compound & symmetry & method & ratio of the largest to the intermediate plasma frequency (r2SCAN) \\
\hline
CsAuCl$_{3}$ & P2/m & DFT (r2SCAN) & 8.5 \\
Rb2Au2Cl5 & P-1 & DFT (r2SCAN) & 12.2 \\